{"formula": "Li2InAlSe4", "sg": "I-42m, no. 121", "case": "In_Al[0] center, 40-atom cell, from the pure elements", "xc": "hybrid DFT (HSE06)", "remark": "doubtful: it includes the strain energy of another functional's geometry", "formation energy [eV]": 0.9}
{"formula": "Hf4CN3", "sg": "C2/m", "case": "neutral Hf vacancy (site 4 of 4), 48-atom cell, from the pure elements", "xc": "hybrid DFT (HSE06)", "remark": "doubtful: it includes the strain energy of another functional's geometry", "formation energy [eV]": 5.4}
{"formula": "Sr4PdZn3", "sg": "Pmm2, no. 25", "case": "Zn_i[0] center, 32-atom cell, from the pure elements", "xc": "DFT (r2SCAN)", "formation energy [eV]": 0.6}
{"formula": "Hf5TiC2N4", "sg": "P-3m1, no. 164", "case": "V_N[0] center (site 2 of 2), 36-atom cell, from the pure elements", "xc": "MACE-MPA-0 (machine-learned potential)", "formation energy [eV]": 3.3}
{"formula": "MgFe2", "sg": "Fd-3m, no. 227", "case": "V_Fe[0] center, 24-atom cell, Mg-rich", "xc": "GAM", "remark": "doubtful: it includes the strain energy of another functional's geometry", "formation energy [eV]": 1.6}
{"formula": "Ir3Co5", "sg": "I4/mmm, no. 139", "case": "Co_Ir[0] center (next to 8 Co and 4 Ir), 32-atom cell, Ir-rich", "xc": "SevenNet-l3i5 (machine-learned potential)", "formation energy [eV]": -0.3}
{"formula": "Sr2Ir2CuSi3", "sg": "Amm2, no. 38", "case": "O_i[0] center, 32-atom cell, from the pure elements", "xc": "DFT (PBEsol)", "formation energy [eV]": -3.4}
{"formula": "NaCu4S4", "sg": "P-3m1, no. 164", "case": "V_Na[0] center, 36-atom cell, from the pure elements", "xc": "DFT (PBEsol)", "formation energy [eV]": 1.8}
{"formula": "Sc3CoAu2", "sg": "P4/mmm, no. 123", "case": "Au_Sc[0] center (14-fold site), 24-atom cell, from the pure elements", "xc": "hybrid DFT (HSE06)", "remark": "doubtful: it includes the strain energy of another functional's geometry", "formation energy [eV]": 0.7}
{"formula": "Ti2Pt2S3Se5", "sg": "Pm, no. 6", "case": "V_Pt[0] center (site 2 of 2), 24-atom cell, from the pure elements", "xc": "rVV10", "formation energy [eV]": 3.4}
{"formula": "Zr3ZnN", "sg": "Cmcm, no. 63", "case": "V_Zr[0] center (14-fold site), 30-atom cell, from the pure elements", "xc": "DFT-LDA", "remark": "doubtful: it includes the strain energy of another functional's geometry", "formation energy [eV]": 4.3}
{"formula": "Cd3S2Se", "sg": "Immm, no. 71", "case": "O_i[0] center, 30-atom cell, from the pure elements", "xc": "SevenNet-0 (machine-learned potential)", "formation energy [eV]": -0.6}
{"formula": "Ga7Te10", "sg": "R32, no. 155", "case": "V_Te[0] center (site 1 of 5), 34-atom cell, Ga-rich", "xc": "PET-OMat-S (machine-learned potential)", "formation energy [eV]": 1.9}
{"formula": "NbWMo2Se8", "sg": "Cm, no. 8", "case": "V_Se[0] center (site 2 of 8), 24-atom cell, from the pure elements", "xc": "r²SCAN+rVV10", "remark": "doubtful: the cells may differ in a second way, such as a distortion that only some of them made, so their differences needn't come from the stated change", "formation energy [eV]": 3.4}
{"formula": "Pb3Se2Te", "sg": "P-3m1", "case": "neutral Te vacancy, 24-atom cell, from the pure elements", "xc": "SCAN", "formation energy [eV]": 2.2}
{"formula": "Hg4ZnSe2Te3", "sg": "Cm, no. 8", "case": "V_Te[0] center (site 3 of 3), 30-atom cell, from the pure elements", "xc": "hybrid DFT (HSE06)", "remark": "doubtful: it includes the strain energy of another functional's geometry", "formation energy [eV]": 1.6}
{"formula": "AuAg", "sg": "P-3m1, no. 164", "case": "Au_Ag[0] center, 36-atom cell, Au-rich", "xc": "DFT (PBEsol)", "formation energy [eV]": -0.1}
{"formula": "Sr2MgAu4Ge3", "sg": "P-4m2, no. 115", "case": "Mg_Au[0] center (site 3 of 3), 30-atom cell, from the pure elements", "xc": "DFT (PBEsol)", "formation energy [eV]": 1.4}
{"formula": "Mg2Ni3B", "sg": "R-3m, no. 166", "case": "B_i[0] center, 24-atom cell, from the pure elements", "xc": "r²SCAN+rVV10", "formation energy [eV]": 0.6}
{"formula": "CaMg8Rh4", "sg": "C2/m, no. 12", "case": "V_Rh[0] center, 26-atom cell, from the pure elements", "xc": "DFT (PBEsol)", "formation energy [eV]": 1.8}
{"formula": "Ba2ZnNAs", "sg": "P21/m, no. 11", "case": "As_i[0] center, 30-atom cell, from the pure elements", "xc": "hybrid DFT (HSE06)", "remark": "doubtful: it includes the strain energy of another functional's geometry", "formation energy [eV]": 1.8}
{"formula": "Ba2Ti2O5", "sg": "P4/mmm, no. 123", "case": "V_Ba[0] center (8-fold site), 36-atom cell, from the pure elements", "xc": "hybrid DFT (HSE06)", "remark": "doubtful: it includes the strain energy of another functional's geometry", "formation energy [eV]": 3.3}
{"formula": "CaMg4Au2", "sg": "P42/mnm, no. 136", "case": "V_Mg[0] center, 28-atom cell, from the pure elements", "xc": "MS1", "remark": "doubtful: it includes the strain energy of another functional's geometry", "formation energy [eV]": 1.4}
{"formula": "In3PAs2", "sg": "P21, no. 4", "case": "V_As[0] center (site 2 of 2), 24-atom cell, from the pure elements", "xc": "DFT-LDA", "remark": "doubtful: it includes the strain energy of another functional's geometry", "formation energy [eV]": 2.5}
{"formula": "Mg14YSn", "sg": "P-6m2", "case": "neutral Mg vacancy (next to 10 Mg and 2 Sn), 32-atom cell, from the pure elements", "xc": "PET-OMAD-S (machine-learned potential)", "formation energy [eV]": 0.7}
{"formula": "SrCaZn2As3", "sg": "P-1", "case": "neutral Zn-on-As antisite (7-fold site), 28-atom cell, from the pure elements", "xc": "rev-vdW-DF2", "remark": "doubtful: it includes the strain energy of another functional's geometry", "formation energy [eV]": 2.1}
{"formula": "Bi2FeAlO6", "sg": "R-3, no. 148", "case": "Fe_Bi[0] center, 40-atom cell, from the pure elements", "xc": "hybrid DFT (HSE06)", "remark": "not the ground state; doubtful: it includes the strain energy of another functional's geometry", "formation energy [eV]": -0.3}
{"formula": "UNi4Sn", "sg": "F-43m, no. 216", "case": "V_Ni[0] center, 24-atom cell, from the pure elements", "xc": "DFT (PBEsol)", "formation energy [eV]": 1.4}
{"formula": "In5Ga2As7", "sg": "I-4m2, no. 119", "case": "Ga_In[0] center (site 1 of 3), 28-atom cell, from the pure elements", "xc": "PET-MAD-S 1.6 (machine-learned potential)", "formation energy [eV]": -0.1}
{"formula": "ordered Sn0.5Ge0.25Si0.25", "sg": "Pm, no. 6", "case": "Sn_i[0] center, 24-atom cell, from the pure elements", "xc": "DFT-LDA", "remark": "doubtful: it includes the strain energy of another functional's geometry", "formation energy [eV]": 2.2}
{"formula": "ordered ZnSe0.125Te0.875", "sg": "Cm, no. 8", "case": "V_Zn[0] center (site 2 of 6), 32-atom cell, from the pure elements", "xc": "rev-vdW-DF2", "remark": "doubtful: it includes the strain energy of another functional's geometry", "formation energy [eV]": 1.8}
{"formula": "NiCuAl", "sg": "I4mm, no. 107", "case": "V_Cu[0] center, 27-atom cell, from the pure elements", "xc": "PET-MAD-S 1.6 (machine-learned potential)", "formation energy [eV]": 1.1}